Compound & Space group & Case & Theory & Remark & Result & experimental value \\
\hline
AlZr$_{4}$ & I4/m & - & MACE-MPA-0 (machine-learned potential) & - & E$_{f}$ -0.2 eV/atom & - \\
CCr$_{4}$N$_{3}$Nb$_{4}$ & Amm2 & $\mathrm{C_{i}}^{0}$ center, simulation box of 24 atoms & MS-PBEl & - & electronic density of states near the Fermi level (within about 0.4 eV) 0.377 states/eV per atom & - \\
kyanite (Al$_{2}$O$_{5}$Si) & - & $\mathrm{Ir_{Si}}$ center (site 2 of 2), substitution level 1/4 & MS-B86bl & - & theoretical HOMO-LUMO gap 0.919 eV & - \\
La$_{4}$PdRh$_{3}$ & Cm & - & GGA-PBEsol & - & bulk modulus B 85 GPa & - \\
Hg$_{2}$STe$_{3}$Zn$_{2}$(010) & Cm & 6.5 Å thick film & GGA-PBEsol & - & electron affinity (EA) 4.0 eV & - \\
chalcopyrite AgS$_{2}$Tl & - & - & HSE & - & theoretical band-gap energy 0.6 eV & AgS2Tl (phase not stated): band gap 1.1 eV \\
CaSe$_{6}$Y$_{5}$(010) & C2/m & 18.1 Å thick film & r²SCAN & - & work function Φ 2.7 eV & - \\
AgSr$_{4}$(001) & I4/m & 8.1 Å thick film & GGA-PBEsol & - & surface energy γ 0.5 J/m2 & - \\
barium polonide (BaPo) & Fm$\bar{3}$m & - & HSE & - & V/N 46 Å³ per atom & - \\
β-bismuth orthotantalate & - & $\mathrm{Rh_{Ta}}$ center (site 1 of 2), substitution level 1/4 & MACE-MPA-0 (machine-learned potential) & - & ΔE$_{sub}$ 8.6 eV & - \\
Pt$_{2}$ScY & Fm$\bar{3}$m & $\mathrm{Hf_{Sc}}$ center, substitution level 1/8 & r2SCAN+rVV10 & - & ΔE$_{sub}$ 0.6 eV & - \\
Al$_{2}$CaZn$_{2}$ & Cmme & $\mathrm{Ge_{Al}}$ center (5-fold site), substitution level 1/12 & r²SCAN & - & electronic density of states near the Fermi level (within about 0.4 eV) 0.300 states/eV per atom & - \\
Ba3MgFe2O9 & P-3m1 & Co substituting for Fe, 1 in 6 & r2SCAN+rVV10 & - & total spin moment per cell 3 μB; highest spin magnetic moment among all atomic sites 3.045 μB & - \\
Mg3AuZn8 & R3m & - & r2SCAN+SOC & - & E$_{f}$ -0.2 eV/atom & - \\
Ca$_{2}$Cu$_{4}$Ge$_{3}$Zn & P$\bar{4}$m2 & $\mathrm{Vac_{Ge}}^{0}$ center (5-fold site), simulation box of 30 atoms & r2SCAN+rVV10 & - & electronic density of states near the Fermi level (within about 0.4 eV) 0.388 states/eV per atom & - \\
Ag$_{3}$S$_{3}$SeV & R3m & $\mathrm{Ag_{i}}^{0}$ center, simulation box of 32 atoms & DD-RSH-CAM & - & theoretical HOMO-LUMO gap 2.134 eV; total spin moment per cell 1 μB; highest spin magnetic moment among all atomic sites 1.087 μB & - \\
silicon monophosphide (SiP) & R$\bar{3}$m & two-dimensional (2D) nanosheet, 1-layer-thick film & vdW-DF2 & - & electron affinity (EA) 4.0 eV & - \\
CuMgNiY(110) & F$\bar{4}$3m & 11.4 Å thick film & HSE & - & theoretical band-gap energy 0.0 eV & - \\
Ga$_{2}$SSe$_{2}$ & Cc & $\mathrm{Vac_{S}}^{0}$ center, simulation box of 30 atoms & GW (G0W0 from HSE06) & - & theoretical largest gap near E$_{F}$ 2.973 eV; theoretical HOMO-LUMO gap 2.973 eV & - \\
Ti6V6Mn2Cu & Fmmm & - & HSE & - & electronic density of states near the Fermi level (within about 0.4 eV) 0.823 states/eV per atom & - \\
As$_{2}$STe$_{2}$ & R$\bar{3}$m & two-dimensional (2D) nanosheet, 1-layer-thick film & PET-OMat-S+D3(BJ) (machine-learned potential) & - & energy of cleavage 0.4 J/m2 & - \\
Hf5Ta2C7 & P-1 & neutral C vacancy (next to 3 Hf and 3 Ta), 28-atom cell, from the pure elements & HSE & doubtful: it includes the strain energy of another functional's geometry & formation energy 1.3 eV & - \\
AlCuIrZr & F$\bar{4}$3m & - & r²SCAN & - & lattice parameter a 6.289 Å & - \\
YZn$_{2}$Zr & Fm$\bar{3}$m & - & HSE & - & theoretical band-gap energy 0.0 eV & - \\